First-principles data

compound & functional & energy above hull (E$_{hull}$) [meV atom⁻¹] & E$_{coh}$ [eV/atom] & density ρ [g/cm3] & lab value \\
\hline
phase Pi (Al$_3$Si$_2$O$_7$(OH)$_3$) & DFT (r2SCAN) & 11 & 5.75 & 3.23 & Al3Si2O7(OH)3 (phase pi): density = 3.23 g/cm³ \\